According to DFT (r2SCAN), the (11-20) surface of PbRu2O6 (P-31m) (10.5 Å film) has a calculated electronic band gap of 0.0 eV. At the DFT (r2SCAN) level, the (001) surface of MgSc6Ir5 (Immm) (20.6 Å film) shows a calculated electronic band gap of 0.0 eV. According to HISS+SOC, the (010) surface of Cd2HgO3 (Imm2) (10.8 Å film) has a calculated electronic band gap of 1.5 eV. According to HSE12s, Ra$_{2}$TeF$_{2}$ (I4/mmm) has a calculated electronic band gap of 3.3 eV. At the DFT (r2SCAN) level, Au$_{9}$In$_{3}$BiSb$_{2}$ (R3) shows a calculated electronic band gap of 0.0 eV. According to DFT-PBEsol, a (110) slab of Hf$_{4}$TiN$_{5}$ (I4/m) (10.0 Å film) has a calculated electronic band gap of 0.0 eV. At the DFT (LDA) level, Pd$_{2}$Sn$_{3}$ (P6$_{3}$/mmc) shows a calculated electronic band gap of 0.0 eV. According to hybrid DFT (HSE06), La$_{2}$Pt$_{2}$Mg (P4/mbm) has a calculated electronic band gap of 0.0 eV. At the hybrid DFT (HSE06) level, SiC$_{2}$N$_{4}$ (Pn-3m) shows a calculated electronic band gap of 5.6 eV. According to DFT-PBEsol, a (110) slab of RuIr$_{2}$NiAl$_{4}$ (P4mm) (4.2 Å film) has a calculated electronic band gap of 0.0 eV. At the hybrid DFT (HSE06) level, the (100) surface of Zr4Ag3 (I4/mmm) (5.0 Å film) shows a calculated electronic band gap of 0.0 eV. At the DFT-PBEsol level, La2PSe (C2/c) shows a calculated electronic band gap of 0.0 eV. According to DFT-PBEsol, the (100) surface of BeZnSn2As4 (I-4) (5.7 Å film) has a calculated electronic band gap of 0.5 eV. According to HSEsol, a (11-20) slab of V$_{4}$InGaC$_{2}$ (P-6m2) (7.4 Å film) has a calculated electronic band gap of 0.0 eV. At the DFT-PBEsol level, a (001) slab of LaZr$_{8}$ (I4/mmm) (6.8 Å film) shows a calculated electronic band gap of 0.0 eV. According to hybrid DFT (HSE06), a (100) slab of RuRhCo (I4mm) (9.2 Å film) has a calculated electronic band gap of 0.0 eV.